Simulation summary

UTl2GeS4 (space group P2/m, monoclinic)
functional: r²SCAN+rVV10
mean atoms-in-molecules (AIM) basin volume for Tl: 29.4 Å^3
mean atoms-in-molecules (AIM) basin volume for U: 19.8 Å^3
mean atoms-in-molecules (AIM) basin volume for Ge: 17.2 Å^3
mean atoms-in-molecules (AIM) basin volume for S: 26.7 Å^3

Pt2V4CN (space group P-3m1, trigonal)
functional: r²SCAN
formation energy: -0.8 eV per atom

MnMg5O6 (space group C2/m, monoclinic)
functional: r²SCAN+U
electron effective mass along the b axis: 0.36 m_e
effective electron mass m*e (⊥ to that direction): 0.37 m_e

Ir3Hf2Mg (space group P4/mmm, tetragonal)
functional: r²SCAN
reflectance at 450 nm: 44 %
reflectance at 550 nm: 51 %
reflectance at 633 nm: 58 %
reflectance at 650 nm: 58 %

MgTl3Li3Br8 (space group R-3m, rhombohedral)
functional: r²SCAN+rVV10
number of electrons in occupied 6s states per Tl atom: 1.9
normalized first moment of the occupied Tl 6s projected density of states about the VBM: -3.90 eV
number of electrons in occupied 6p states per Tl atom: 0.8
number of electrons in occupied 4p states per Br atom: 5.6
normalized first moment of the occupied Br 4p projected density of states about the VBM: -2.04 eV

In2Ba6NF (space group Fm-3m, cubic)
functional: r²SCAN+rVV10
CIELAB lightness L*: 68
a*: -1
CIE b*: 5
CIE 1976 a,b chroma: 5

AlNSBr3 (space group P21/c, monoclinic)
functional: r²SCAN+rVV10
number of electrons in occupied 4p states per Br atom: 5.4
normalized first moment of the occupied Br 4p projected density of states about the VBM: -1.42 eV

PuOSe (space group P4/nmm, tetragonal)
functional: r²SCAN
average QTAIM charge of Pu: 2.16 e
average QTAIM charge of O: -1.25 e
average QTAIM charge of Se: -0.91 e

Pd3Cu2O8 (space group C2/m, monoclinic)
functional: r²SCAN
mean local plus induced spin moment per Cu atom: 0.83 μB

LaBa2SbO6 (space group Pn-3, cubic)
functional: r²SCAN shifted to the HSE06 gap
RI (long-wavelength limit): 1.94
high-frequency relative permittivity: 3.78
refractive index at 589 nm: 1.98
V-number: 42
photon energy at which the direct absorption coefficient reaches 1 μm⁻¹: 6.23 eV
theoretical energy difference ΔE (absorption onset minus band gap): 0.42 eV

CsH2I (space group Pmmn, orthorhombic)
functional: r²SCAN+rVV10
effective hole mass parallel to b: 2.0 m_e
a-axis hole mass mh,a: 3.0 m_e
m*h,∥c: 3.5 m_e

TiAg2 (space group P6/mmm)
functional: r²SCAN
spectral width of the indefinite-permittivity range: 0.00 eV
mean interband ε″ (800–2500 nm): 32